Calculated properties

formula & symmetry & case & theory & result \\
\hline
NaAgCd2In2S6 & Pm & superlattice with a 1 + 1 repeat & HSE06 & average nearest-neighbor distance around Ag (CN = 4) 2.591 Å; average nearest-neighbor distance around Na (CN = 4) 2.703 Å \\
AgAuF4 & Pmmn & superlattice with a 2 + 2 repeat & r2SCAN+D3(BJ) & average nearest-neighbor distance around Ag (CN = 4) 2.134 Å \\